F4InTi (Pnma)
functional: r²SCAN+U
formation energy from the elements: -3.07 eV/atom